Calculated properties

At the DFT-LDA level, AlInS$_3$ quintuple layer of α-In$_2$Se$_3$ type (S-In-S-Al-S from the top) (the polar form is the one with its fourfold metal below, in a form that is polar, but stacked as AbBaC, on its own relaxed lattice) (remark: not checked against measurements) shows an E − E$_{polar}$ of -6.27 meV per 5-atom cell. According to r2SCAN+rVV10, an α-In2Se3-type monolayer of Al2S2Se (S-Al-Se-Al-S from the bottom) (in a form that is polar, but stacked as AbBaC, on its own relaxed lattice) (remark: not checked against measurements) has an E − E$_{polar}$ of -9.93 meV per 5-atom cell.